Simulation summary

[DFT-LDA] L12 FePt3, Fe-site Si (Si_Fe), site fraction 1/8 (remark: not the ground state): density of electronic states g(E) within roughly 0.4 eV on either side of the Fermi level = 1.067 states/eV per atom, spin polarization near the Fermi level = -34.35 %, total magnetic moment per cell = 28.55 μB, maximum local spin moment = 3.122 μB
[TM] rhombohedral RuIr3 [R-3m, No. 166], (11-20) facet, 8.1 Å slab: calculated band gap = 0.0 eV
[r²SCAN+D3(BJ)-ATM] tetragonal CaPd2Zn2 [I4/mmm, No. 139], (100) facet, 6.1 Å slab: work function φ = 3.9 eV
[r²SCAN+rVV10] monoclinic NaAlP2Se6 [C2, No. 5]: volume per atom = 24 Å^3/atom